Calculated properties

At the DFT (r2SCAN) level, Ge2BiSbTe5 in Cm (remark: doubtful: it includes the strain energy of another functional's geometry) shows an energy of mixing ΔE_mix (reference states: Ge2Bi2Te5 and Ge2Sb2Te5, both in space group Cm) of 1.827 meV/atom.